First-principles data

| formula | symmetry | system | theory | result |
|---|---|---|---|---|
| eta-AuSn4 (0 0 1) | Ccce | 9.8 Å film | DFT-PBEsol | density of states within about 0.2 eV of the Fermi level 0.463 states/eV per atom |
| NiZrP2 | P4/nmm | - | DFT-PBE | density of states within about 0.2 eV of the Fermi level 0.433 states/eV per atom |
| HfTiN2 | P4/mmm | (110) surface, 4.3 Å film | DFT-r2SCAN | density of states within about 0.2 eV of the Fermi level 0.495 states/eV per atom |
| hcp hafnium | P6_3/mmc | - | DFT-PBEsol | density of states within about 0.2 eV of the Fermi level 0.814 states/eV per atom; mean Fermi velocity 3.915 10⁵ m/s |
| Mo2C (dimolybdenum carbide) | Pbcn | (0 1 0) facet, 6.1 Å film | revPBE | density of states within about 0.2 eV of the Fermi level 0.765 states/eV per atom |
| dhcp palladium (0001) | P6_3/mmc | 11.3 Å film | DFT-PBE | density of states within about 0.2 eV of the Fermi level 2.377 states/eV per atom |
| Co4HfZrSi4 (0 1 0) | C2/m | 7.4 Å film | WC | density of states within about 0.2 eV of the Fermi level 1.033 states/eV per atom |
| Sn4Ge3 (0 0 1) | C2/m | 18.5 Å film | DFT (LDA) | density of states within about 0.2 eV of the Fermi level 0.494 states/eV per atom |
| Cr3B4 | Immm | - | DFT (LDA) | density of states within about 0.2 eV of the Fermi level 0.672 states/eV per atom |
| TaNbP2 | P-6m2 | (11-20) surface, 6.6 Å film | DFT-r2SCAN | density of states within about 0.2 eV of the Fermi level 0.501 states/eV per atom |
| PtHgSn (1 1 0) | F-43m | 6.8 Å film | DFT-PBEsol | density of states within about 0.2 eV of the Fermi level 0.597 states/eV per atom |
| Ni2InBi | Pmn2_1 | - | PW91 | density of states within about 0.2 eV of the Fermi level 0.591 states/eV per atom |